| Crystal | Case | Method | Remark | Reacting Mo-F distance at the transition state [Å] | Reacting F-Ti distance at the transition state [Å] |
|---|---|---|---|---|---|
| pristine TiN(100) | reaction MoF6 → MoF5* + F* at a full inhibitor layer of acetylacetone (enol) (bound by Hacac → C5H7O2* + ½ H2; 3.4 per nm²), less one molecule per cell,, 1.78 nm² periodic slab model | r2SCAN+rVV10 | its electronic state is in doubt; other bonds change too | 2.38 | 1.97 |